Calculated properties

* BeZnPb2N4 (I-4): GGA-PBEsol (remark: without LO-TO splitting) ω<sub>max</sub>(Γ) 625 cm^-1
* tetragonal CdGa<sub>2</sub>SiAs<sub>4</sub> (I-42m, No. 121): r²SCAN E<sub>f</sub> -0.32 eV/atom
* orthorhombic Ba<sub>3</sub>Mg<sub>4</sub>O<sub>7</sub> (Immm, No. 71): GGA-PBEsol E<sub>f</sub> -2.26 eV/atom
* MgZn2O3 (Immm): WC atomic volume 9.6 A^3/atom